Simulation summary

[HSE06 hybrid DFT] tetragonal CaMnIrGe₂ (I4̄m2): calculated energy band gap = 0.00 eV
[HSE06 hybrid DFT] W9Mo2Si16 (P1), close pair: calculated energy separation between the highest filled and lowest empty states = 0.000 eV
[DFT (PBEsol)] tetragonal MoCrPt₁₄ (P4/mmm), neutral V_Pt (site 4 of 5), 32-atom simulation cell, with respect to the elemental phases: defect formation enthalpy ΔHf = 1.45 eV
[r2SCAN meta-GGA] monoclinic Ba₄CrCuF₁₂ (C2/m): heat of formation = -3.65 eV atom⁻¹